r²SCAN gives the (0001) face of manganese germanide (Mn3Ge) in P6_3/mmc (4.1 Å thick layer) (remark: doubtful) an E_vac − EF of 4.45 eV. r²SCAN predicts that the (0001) face of iron silicide (Fe3Si) in P6_3/mmc (4.1 Å thick layer) (remark: doubtful) has an E_vac − EF of 4.73 eV. HSE predicts that an intermetallic Au8Ag3Al2(010) slab in Cmmm (22.4 Å thick layer) has an E_vac − EF of 4.27 eV. SG4 gives the (001) face of calcium silver nitride (Ca2AgN) in Cmcm (7.3 Å thick layer) an E_vac − EF of 2.53 eV.